compound	space group	functional	result
YScCu4	F-43m	DFT (r2SCAN)	unscreened plasma energy of free electrons 5.02 eV; lowest plasmon 12.59 eV; plasmonic quality −ε1/ε2 at 633 nm 0.20; sunlight absorbed by an opaque piece 37 %; daylight through a 10 nm film 33 %; mean interband ε2 from 800 to 2500 nm 31
Al3ZnFe2	P4/mmm, no. 123	DFT (r2SCAN)	volume 12.8 Å³ per atom
AuAgCa6	I4/mmm, no. 139	DFT (r2SCAN)	mean Bader basin volume (Ca) 29.1 Å³; mean Bader basin volume (Ag) 44.2 Å³; mean Bader basin volume (Au) 45.8 Å³
Tl2SiF6	Fm-3m, no. 225	DFT (r2SCAN)	bulk over shear modulus 4.14; longitudinal sound speed 2.36 km/s; transverse sound speed 1.01 km/s; mean sound speed 1.14 km/s; Debye temperature 133 K; minimum lattice thermal conductivity 0.37 W/(m K)